{"formula": "Mg2Ge2Sb3As", "sg": "C2, monoclinic", "xc": "GGA-PBEsol", "calculated band gap [eV]": 0.3}
{"formula": "PdAu2Sn2", "sg": "C2/c, monoclinic", "case": "(001) surface, film 9.8 angstroms in thickness", "xc": "rev-vdW-DF2", "calculated band gap [eV]": 0.0}
{"formula": "ZrGe", "sg": "Pnma, orthorhombic", "case": "(001) surface, film 10.7 angstroms in thickness", "xc": "HSE", "remark": "doubtful: it includes the strain energy of another functional's geometry", "surface energy [J/m2]": 1.5}
{"formula": "HfCrCo", "sg": "Amm2, orthorhombic", "case": "neutral chromium vacancy defect (next to 2 Co, 4 Cr and 6 Hf), relative to the pure elements, supercell of 36 atoms", "xc": "r²SCAN", "formation energy [eV]": 2.6}